Calculated properties

compound & space group & functional & density of states within about 0.2 eV of the Fermi level [states/eV per atom] & shear modulus (Hill average) [GPa] & Young's modulus (Hill average) [GPa] & elastic constant C11 [GPa] & elastic constant C12 [GPa] & elastic constant C13 [GPa] \\
\hline
Y3O & P6322 & PBEsol & 1.260 & 39.35 & 99.37 & 121.0 & 47.40 & 40.47 \\